Q: What does DFT-LDA give for MoNiB₂(010) (P2₁/m, No. 11) (thickness t = 4.5 Å)?
A: The computed VBM–CBM gap is 0.0 eV.